Compound	Symmetry	System	Functional	Frontier d-band width W [eV]	Largest transfer integral within the frontier d-band manifold [eV]	Spread of the on-site energies of the frontier d orbitals [eV]
pyrochlore Lu2V2O7	Fd-3m	bands: r2scan	r2SCAN	1.36	0.188	0.31